r2SCAN run on interstitial N at the asymmetric 70° grain boundary (10 -6 -4 1)/(8 -6 -2 -9) in hcp Ru, site ranked 67 of 130 from the most stable by a learned potential, 0.99 solute atoms per nm² (remark: not checked against measurements) finished: segregation energy from its most stable site in bulk Ru (negative if bound) = -0.64 eV